Simulation summary

Formula, Case, Theory, Remark, Result
polar orthorhombic (Pca21) Hf0.5Zr0.5O2 with Sc on 12.5% of the cation sites and W on 6.25% of the cation sites, "stress-free, one quasi-random Hf13Zr13Sc4W2O64 cell, uniform polarization reversal through the tetragonal structure", r²SCAN+rVV10, the tetragonal structure is distorted, mean travel of the anions relative to the cations 0.547 Å; effective charge of an anion over its travel -1.94 e
"Si(100)-(2×1), with one NH2 and one H on each dimer, and every NH2 on the same side of the row", "band of the bend of SiH bonded to three Si (6 modes per cell) at the reacting site after the step N-H* + HfCl4 → N-HfCl3* + HCl, 1.2 nm² cell", r²SCAN+rVV10, the product may have lower forms, harmonic wavenumber of the band's lowest mode 596 cm-1; harmonic wavenumber of the band's highest mode 653 cm-1
"SH,H-co-terminated Ge(100)-(2×1), one SH and one H per dimer, with same-side placement of every SH in the row", "etch step (*Ge)2(*GeH)Ge(SH) + HF(g) + H2O(g) → (*Ge)(*GeH)GeF(SH) + *GeH + H2O(g) (HF breaking the Ge-Ge back bond, with H2O as the proton's relay), the site Ge atom begins bonded to S at 2.26 Å and to Ge at 2.45, 2.46, 2.50 Å, 1.28 nm² lateral cell", r²SCAN+rVV10, -, zero-point correction to the activation barrier (from the adsorbed state) -0.14 eV; zero-point correction to the transition-state energy (relative to the separated reactants) 0.02 eV; zero-point correction to the co-adsorption energy of both molecules before reaction 0.16 eV; zero-point correction to the reaction energy (from the separated reactants to the separated products) 0.00 eV
anatase TiO₂ co-doped with 1 Al and 1 P on Ti sites per 16 formula units, "minimum-energy configuration among those examined, symmetry P1, at zero applied stress, ideal anatase axes ordered a ≤ b", r²SCAN+rVV10, "not checked against measurements; the cell is polar, so this may be a frozen ferroelectric's response; includes local shifts around the defects", ionic polarization from formal charges 10.7 μC/cm²